Calculated properties

Within DFT (r2SCAN), an O atom (bonded to 3 In and 1 Zn; to 3 In without the defect; 3.54 Å from the defect) at interstitial H (charge -1; as a hydroxyl; nearest metals Ga at 2.4 Å, In at 2.6 Å, In at 2.7 Å, Ga at 2.7 Å and Ga at 2.9 Å) in a-InGaZnO4 (low density, 5.53 g/cc) (remark: not checked against measurements; a learned potential made the glass; metals trap two of the electrons, and in HSE06 such forms are almost never as stable as charge +1; without the cell's charged background, about 0.2 eV higher per unit of positive charge; with the core hole its sign may differ) is found to have an O 1s binding energy shift without final-state effects, relative to the O average in the defect-free film of -0.20 eV and an initial-state O 1s core-level binding energy shift relative to the same atom in the defect-free structure of -0.12 eV.